{"compound": "SmMgCu", "space_group": "P-62m", "system": "(10-10) face", "method": "r²SCAN", "electron work function [eV]": 3.03}
{"compound": "LiMg2Pd", "space_group": "Fm-3m", "system": "(311) surface", "method": "r²SCAN", "electron work function [eV]": 3.14}
{"compound": "Y4Ir3", "space_group": "I4/mmm", "system": "(001) surface", "method": "r²SCAN", "electron work function [eV]": 3.68}
{"compound": "MoAs2Se", "space_group": "P-1", "system": "(101) face", "method": "r2SCAN+rVV10", "electron work function [eV]": 4.72}
{"compound": "Heusler Ir2MnAl", "space_group": "Fm-3m", "system": "(331) surface", "method": "r²SCAN", "electron work function [eV]": 4.85}
{"compound": "Ce2Mn2C3", "space_group": "C2/m", "system": "(001) surface, no spin", "method": "GGA-PBEsol", "electron work function [eV]": 1.93}
{"compound": "LiRhAl2", "space_group": "Cmcm", "system": "(010) face", "method": "r²SCAN", "electron work function [eV]": 3.62}
{"compound": "NaLa2S3", "space_group": "P-3m1", "system": "(01-13) surface", "method": "r²SCAN", "electron work function [eV]": 2.43}